DFT results

crystal, space group, system, theory, remark, result
the reaction Mo((CH3)3CNH)(NH2)* + H* → Mo(NH2)* + (CH3)3CNH2* on Mo/N-terminated β-Mo2N(001), -, -, harmonic transition-state theory on rev-vdW-DF2, "this method missed its lab check on barriers; only an estimate, as no saddle converged", "log10 of the reverse rate constant in s⁻¹ at 300 °C, per site at unit coverages 7.0"
gaseous MoClBr4, -, name: tetrabromochloromolybdenum, ωB97M-V//ωB97X-D3(BJ), -, Mo 4d AO contribution to the ionized MO (vertical ionization) 63 %; Br 4p AO contribution to the ionized MO (vertical ionization) 35 %; rms radius of the orbital vacated by ionization without geometry relaxation 1.8 angstrom
gas-phase dissociation MoCl3(NEt2) → MoCl2(NEt2) + Cl, -, -, B2GP-PLYP-D3(BJ)//ωB97X-D3(BJ), not checked against measurements, 0 K bond dissociation energy 3.53 eV
Ir3Sn7, Im-3m, r2SCAN structure, LAK + Boltzmann transport with a constant relaxation time, "the same calculation in r2SCAN missed its lab check on Hall coefficients for a constant mean free path; its Fermi surface is small, so slight doping could change this greatly", ordinary Hall coefficient for ωcτ ≪ 1 at 295 K (RH < 0 for electrons) 479 ×10⁻¹⁰ m³/C
reactant complex of the gas-phase reaction Si(CH3)3(NHSi(CH3)3) + Si(NH2)(OSiH3)3 → Si(CH3)3(NHSi(OSiH3)3) + Si(CH3)3(NH2), -, singlet; second reactant: a molecular model of an amino group on oxide; surface modeled: silicon oxynitride, ωB97X-D3(BJ), -, d(H–N) for the bond formed by the reaction 2.22 angstrom; Mayer bond order of the new H–N bond made by the reaction 0.04
step N2H4* + O* → NH2NH* + OH* on Ru(0001) with a preadsorbed O coverage of 9.8 nm⁻², -, simulation cell of 1.02 nm² in the surface plane, optB88-vdW//rev-vdW-DF2, "the same calculation in rev-vdW-DF2 missed its lab check on clean surfaces' barriers; the layer rearranges into a higher form than its reference, and a lower one may exist", "activation barrier with respect to the separately adsorbed reactants 0.78 eV; activation barrier for the back reaction starting from separately adsorbed products 0.91 eV; TS energy shift, covered minus clean surface, gas-referenced 0.87 eV"
"missing O atom with N added, near the boundary of amorphous HfO2 on amorphous In2O3", -, 1.0 Å into the a-HfO2 from interface 1, r²SCAN, one site in one model; a metastable level in HSE06; the same calculation in HSE06 missed its lab check, "trap energy ET − EV for the +1/0 transition, with respect to the a-In2O3 valence band 0.86 eV; trap energy ET − EV for the 0/-1 transition, with respect to the a-In2O3 valence band 0.90 eV"
gas-phase formation of HfHF3 and BH2F from HfF4 and BH3 via ligand exchange, -, -, ωB97X-D3(BJ), -, "bond length r(Hf–F) (reactant 1, reacting bond) 1.90 angstrom; Mayer bond order of the reacting Hf-F bond in the first reactant 0.98; q(Hf) (Hirshfeld, reactant 1) 1.07 e; B–H bond length (reacting bond, second reactant) 1.20 angstrom; MBO of the reacting B–H bond in reactant 2 0.98; B Hirshfeld charge (reactant 2) 0.18 e"
amorphous InGaZnO_x (In/Ga/Zn molar ratio 1/2/1), -, "Ga atom (bonded to 6 O; to 5 O without the defect; 3.80 Å from the defect) at an O vacancy holding one H (charge +1; as H on metal; the missing O was bonded to 1 In, 1 Ga and 1 Zn; nearest metals Ga at 1.8 Å, In at 2.1 Å, Zn at 2.5 Å, Ga at 2.8 Å and Zn at 3.4 Å)", LAK on r2SCAN geometries, such values missed their lab check; a learned potential made the glass, ⁷¹Ga quadrupole coupling constant (C_Q) 4.4 MHz
"amorphous Si3N4, surface groups: 4.3 NH2/nm² + 4.3 NH/nm²", -, "reaction N-H* + HfCl4 → N-HfCl3* + HCl at a full inhibitor layer of butanal (bound by butanal → C4H8O*; 0.9 per nm²), cell footprint 1.16 nm², gas pressure set to 10 Pa", transition-state theory on HSE06-D3(BJ)//r2SCAN+rVV10, "not checked against measurements; from a constrained structure, not a true saddle; its edge-sharing tetrahedra may be unusually reactive; one patch of a glass that a learned potential made; the slab has a lower form; with estimated vibrations", Arrhenius activation energy of the reaction from the adsorbed state at 250 °C 0.71 eV; log10[k(250 °C)/s⁻¹] for the adsorbed precursor state reacting 6.3; log10(k_rev/s⁻¹) at 250 °C 12.4; log10 of the reactive sticking coefficient at 250 °C 0.0
a-InGaZnO4 at a low density of 4.75 g/cm³, -, "O atom (bonded to 1 Ga and 2 Zn; 2.66 Å from the defect) at an O vacancy (charge +2; the missing O was bonded to 1 In and 3 Zn; nearest metals In at 2.0 Å, Zn at 2.0 Å, Zn at 2.3 Å, Zn at 3.1 Å and Zn at 3.2 Å)", r²SCAN, such values missed their lab check; a learned potential made the glass, C_Q (e²qQ/h) of ¹⁷O 5.81 MHz; quadrupolar asymmetry parameter ηQ 0.44
beta-Ga2O3, C2/m, "Ti on Ga's site next to interstitial O, in its lowest form at each charge", HSE, not checked against measurements, "min eig(Pij), elastic dipole tensor, q = +1, EF − E_VBM = 0 (positive for expansion) 6.5 eV; intermediate principal value of the elastic dipole tensor (positive = expansive) for charge state +1, Fermi level at the VBM 8.9 eV; largest eigenvalue of the defect force-dipole tensor at charge +1, with the Fermi level at the valence band edge (positive when the defect expands the lattice) 12.1 eV"